| Compound | System | Method | Remark | Minimum C-Ta distance between adsorbate C and surface Ta [Å] | Minimum H-Ta distance between adsorbate H and surface Ta [Å] | Minimum Zn-N distance between adsorbate Zn and surface N [Å] | Maximum adsorption-induced Zn–C bond length change [Å] | Maximum adsorption-induced C–H bond length change [Å] |
|---|---|---|---|---|---|---|---|---|
| ZnMe2 adsorbed on bare cubic TaN(100), distorted | adsorbed as the whole molecule, 0.65 per square nanometre | r2SCAN+rVV10 | the thin slab distorts; the surface is metastable, as it has a lower form | 2.70 | 2.22 | 2.02 | 0.088 | 0.016 |